First-principles data

hollandite KRu4O8 | r2SCAN | absorption of a small sphere in water (400 to 700 nm) 14 μm²/μm³ | absorption of a small sphere in water (700 to 1350 nm) 6.9 μm²/μm³
C3 O9 Pb2 Rb2 [I2_13, No. 199] | r2SCAN | calculated band gap 4.03 eV
Cs2KRuF6 [Fm-3m] | r2SCAN | quadrupole coupling size (K) 0.626 MHz | highest NQR line (K) 0.313 MHz | field gradient Vzz (Ru) -24.0 ×10²¹ V/m² | field gradient's asymmetry (Ru) 0.00 | quadrupole coupling size (Ru) 267 MHz | highest NQR line (Ru) 80.0 MHz
K3PaCl7 [Cm] | r²SCAN+rVV10 | magnetisation 0.034 T
Ag5 Ca2 Zn5 [Pmmm, No. 47] | r2SCAN | width of hyperbolic range 0.00 eV | mean interband ε2 from 800 to 2500 nm 29
Al4 Au3 Ca2 Ni1 [P-4m2, No. 115] | r2SCAN | wavelength (dip in reflectance) 480 nm | reflectance (dip in reflectance) 59 %
Mn2FeSnO6 [P1] | r²SCAN+U | electron effective mass 3.80 electron masses
Co4 Fe3 [R3m, No. 160] | r2SCAN | formation energy -0.12 eV per atom
KBiSnS3 [P21/m] | r²SCAN+rVV10 | band centre from the valence band top (filled shells, Sn 5s) -5.24 eV | electrons per atom (filled shells, Sn 5p) 1.8 | electrons per atom (filled shells, S 3p) 4.8 | band centre from the valence band top (filled shells, S 3p) -2.24 eV
B1 Y1 [Pnma, No. 62] | r2SCAN | mean Bader basin volume (Y) 20.1 Å³ | mean Bader basin volume (B) 16.6 Å³
Br2 Ce2 N1 S1 [Pmc2_1, No. 26] | r²SCAN+rVV10 | quadrupole coupling size (S) 2.17 MHz | highest NQR line (S) 1.11 MHz
Pb2Bi2Te4S [P-3m1] | r²SCAN+rVV10 | nearest neighbours (Pb–S) 3.01 Å | nearest neighbours (Bi–Te) 3.05 Å | nearest neighbours (Pb–Te) 3.21 Å